DFT results

Within r2SCAN molecular dynamics, the recoil ejection of Br from the surface of surface obtained by adding 1.3 Br atoms per nm² to bare Ru(0001) (3.94 eV primary knock-on atom Br in the topmost position, 3 Br–Ru bonds to the slab, directed along the normal toward vacuum, 0.76 nm² cell, 0 K, one simulation) is found to have a force pulling the Br atom back toward the surface at 17.17 fs of 1.84 eV/Å, a force pulling the Br atom back toward the surface at 37.62 fs of 1.80 eV/Å, a force pulling the Br atom back toward the surface at 62.57 fs of 1.36 eV/Å, a force pulling the Br atom back toward the surface at 88.28 fs of 0.88 eV/Å and a force pulling the Br atom back toward the surface at 124.07 fs of 0.42 eV/Å.